Computed values

compound  symmetry  method  density [g/cm3]  ⟨d$_{NN}$⟩ [Å]  a [Å]  lattice parameter c [Å]  mean distance between the sodium site and the 4 closest atoms [Å]
NaCu$_{2}$PSe$_{4}$  I$\bar{4}$2m, no. 121  r2SCAN meta-GGA  4.613  2.364  6.100  9.616  2.832